{"formula": "Mg2SiS4", "sg": "P-3m1", "xc": "SCAN+rVV10", "average electron effective mass [m_0]": 0.33}
{"formula": "Hf2MoO10W", "sg": "Pm, No. 6", "case": "+1% biaxial strain in the (001) plane", "xc": "GGA-PBEsol", "remark": "doubtful", "average electron effective mass [m_0]": 0.84}
{"formula": "C8H6Br4", "sg": "P-1, No. 2", "xc": "rVV10", "remark": "doubtful", "average electron effective mass [m_0]": 2.72}
{"formula": "Zn3CdGa2N2O4", "sg": "P1", "case": "+0.75% uniaxial strain along [100]", "xc": "r²SCAN", "average electron effective mass [m_0]": 0.16}
{"formula": "C14H8O2", "sg": "P21/c, No. 14", "xc": "MS1", "average electron effective mass [m_0]": 3.36}
{"formula": "I6Li2Te", "sg": "R-3, No. 148", "xc": "LDA", "remark": "doubtful", "average electron effective mass [m_0]": 0.79}
{"formula": "Cd3Zn4SSe6", "sg": "Cm", "case": "-0.75% uniaxial strain along [010]", "xc": "GGA-PBEsol", "average electron effective mass [m_0]": 0.08}
{"formula": "Sb2S7", "sg": "P-1", "xc": "r2SCAN+D3(BJ)", "average electron effective mass [m_0]": 0.80}
{"formula": "Hf2N2Se", "sg": "Immm, No. 71", "xc": "r²SCAN", "remark": "doubtful", "average electron effective mass [m_0]": 0.45}
{"formula": "At3Bi", "sg": "R-3, No. 148", "xc": "LDA", "average electron effective mass [m_0]": 0.33}
{"formula": "CaHfN2", "sg": "Pmmn, No. 59", "xc": "BLYP", "remark": "doubtful", "average electron effective mass [m_0]": 0.36}
{"formula": "Pb2HgS2Te", "sg": "Cm", "xc": "GGA-PBEsol", "average electron effective mass [m_0]": 0.25}
{"formula": "AuF6P", "sg": "C2/c, No. 15", "xc": "LDA", "average electron effective mass [m_0]": 0.86}
{"formula": "Mg3S2Te", "sg": "P63mc, No. 186", "xc": "MGGAC", "average electron effective mass [m_0]": 0.30}
{"formula": "ScInAlN3", "sg": "P3m1", "case": "-1.2% uniaxial strain along [0001]", "xc": "LAK", "average electron effective mass [m_0]": 0.33}
{"formula": "monoclinic bismuth oxide", "case": "+1% uniaxial strain along [100]", "xc": "r²SCAN", "average electron effective mass [m_0]": 0.94}
{"formula": "Mo2Se3Te5W2", "sg": "P3m1, No. 156", "case": "-1.5% biaxial strain in the (0001) plane", "xc": "optB88-vdW", "average electron effective mass [m_0]": 0.54}
{"formula": "BiNaO6Pb2", "sg": "P4mm, No. 99", "xc": "mBJ", "average electron effective mass [m_0]": 0.35}
{"formula": "C3H3IO2", "sg": "Cmce", "xc": "r2SCAN+rVV10", "average electron effective mass [m_0]": 1.91}
{"formula": "scheelite-type LuVO4", "sg": "I41/a", "case": "+0.8% uniaxial strain along [100]", "xc": "GGA-PBEsol", "average electron effective mass [m_0]": 2.08}
{"formula": "LuTe2Tl", "sg": "P63/mmc, No. 194", "xc": "r2SCAN+SOC", "average electron effective mass [m_0]": 0.35}
{"formula": "C6H6AlIO2", "sg": "P-1, No. 2", "case": "at 1 GPa", "xc": "HSE06+D3", "remark": "doubtful", "average electron effective mass [m_0]": 3.05}
{"formula": "AgF4Sb", "sg": "P4/mmm, No. 123", "xc": "r²SCAN", "average electron effective mass [m_0]": 0.50}
{"formula": "C2H6Mg", "sg": "P21/c, No. 14", "xc": "r2SCAN+D3(BJ)", "average electron effective mass [m_0]": 0.44}
{"formula": "Br2FeI2Li", "sg": "C2, No. 5", "xc": "r²SCAN", "average electron effective mass [m_0]": 4.90}
{"formula": "Be3MgSe4", "sg": "P-43m, No. 215", "case": "+1.5% biaxial strain in the (001) plane", "xc": "GGA-PBEsol", "average electron effective mass [m_0]": 0.43}
{"formula": "Ag2AlGaSe6Zn2", "sg": "P1, No. 1", "case": "-4.5% uniaxial strain along [010], other dimensions held", "xc": "GGA-PBEsol", "average electron effective mass [m_0]": 0.09}
{"formula": "CsScTe2", "sg": "P63/mmc, No. 194", "xc": "LDA (VWN)", "average electron effective mass [m_0]": 0.53}
{"formula": "CdCu2S2Se2Si", "sg": "C2, No. 5", "xc": "r2SCAN+D4+SOC", "average electron effective mass [m_0]": 0.16}
{"formula": "BeCdHgSe3", "sg": "P3m1, No. 156", "case": "+0.5% biaxial strain in the (0001) plane", "xc": "MVS", "average electron effective mass [m_0]": 0.16}
{"formula": "LaYO3 (lanthanum yttrium oxide)", "sg": "P-6m2, No. 187", "case": "+1.6% biaxial strain in the (0001) plane, other dimensions held", "xc": "LDA", "average electron effective mass [m_0]": 0.52}
{"formula": "C5H6N2O5", "sg": "P-1, No. 2", "case": "-1.2% biaxial strain in the (001) plane", "xc": "r2SCAN+rVV10", "average electron effective mass [m_0]": 4.25}